compound; symmetry; system; theory; calculated smallest direct gap [eV]
Pb2 S3 Sn1; Pmmn; (110) surface, 11.7 Å film; HSE06; 1.437
Cd3 Mg1 S1 Te3; R3m; (11-20) surface, 11.2 Å film; PBEsol; 1.456